HSE06 gives nitrogen vacancy near the Si3N4/GaN(1-100) interface (in GaN, 1.6 Å from interface 2, bonded to 4 Ga atoms) (remark: one site in one model) a net magnetic moment (spin only) in charge state +2 of 1 μ_B, a shortest Ga···Ga separation across the vacancy, charge state +2 of 3.45 Å and a highest Hirshfeld atomic spin density, on Ga, q = +2 of 0.20 μ_B.
HSE06 predicts that a near-interface V_O–H complex for SiO2 on polar-face 4H-SiC (a-SiO2, 2.6 Å from interface 1 with the Si-terminated (0001) face of 4H-SiC) (remark: one site in one model; the passivant doesn't stay bonded at the defect) has a net magnetic moment (spin only) in charge state +1 of 0.00 μ_B, a length of the shortest bond formed by the H atom, with Si, charge state +1 of 1.479 Å and an IAO charge of the H atom, charge state +1 of -0.14 e.